DFT results

crystal  case  method  result
gas-phase ligand exchange NbH3Cp2 + Al(CH3)3 → NbH3(CH3)Cp + Al(CH3)2Cp  -  ωB97X-D3(BJ)  reacting Nb-C bond length in reactant 1 2.37 Å; BO_Mayer(Nb–C) of the reacting bond in reactant 1 2.02; q(Nb) (Hirshfeld, reactant 1) 0.41 e; reacting Al-C bond distance in reactant 2 1.96 Å; Mayer bond order in reactant 2 of the Al–C bond involved in the reaction 1.05; aluminum partial charge in reactant 2 (Hirshfeld scheme) 0.59 e
gas-phase ligand exchange NbCp(CO)4 + AlCl3 → NbCl(CO)4 + AlCpCl2  -  ωB97X-D3(BJ)  reacting Nb-C bond length in reactant 1 2.38 Å; BO_Mayer(Nb–C) of the reacting bond in reactant 1 1.92; q(Nb) (Hirshfeld, reactant 1) 0.33 e; reacting Al-Cl bond distance in reactant 2 2.07 Å; Mayer bond order in reactant 2 of the Al–Cl bond involved in the reaction 1.27; aluminum partial charge in reactant 2 (Hirshfeld scheme) 0.54 e
homogeneous gas-phase protolytic reaction between Nb(CH3)3Cl2 and HI producing Nb(CH3)2Cl2I and CH4  -  ωB97X-D3(BJ)  reacting Nb-C bond length in reactant 1 2.13 Å; BO_Mayer(Nb–C) of the reacting bond in reactant 1 1.13; q(Nb) (Hirshfeld, reactant 1) 0.79 e; reacting H-I bond distance in reactant 2 1.61 Å; Mayer bond order in reactant 2 of the H–I bond involved in the reaction 0.99
activated complex through which Nb(CH3)3Cl2 and BH3 exchange ligands in the gas phase to form NbH(CH3)2Cl2 and BH2CH3  singlet path  ωB97X-D3(BJ)  d(Nb–C) of the breaking bond 2.17 Å; order of the breaking niobium-carbon bond from Mayer analysis 1.06; d(B–H) of the breaking bond 1.20 Å; order of the breaking boron-hydrogen bond from Mayer analysis 0.91; length of the developing niobium–hydrogen bond 2.77 Å; BO_Mayer(Nb–H) of the forming bond 0.07